Calculated properties

At the DFT-r2SCAN level, Pb3 Se1 Zr5(11-22) in P63/mcm, No. 193 (Pb-terminated, with 2 Zr beneath) shows a tensile surface stress τ averaged over in-plane directions of 1.7 N/m.